DFT results

PBEsol run on clinocervantite (SbO2), (001) facet, 3.9 Å slab finished: mean distance to the nearest neighbour = 1.944 Å, distance between the film's outermost nuclei = 2.444 Å, shortest distance between two atoms = 1.902 Å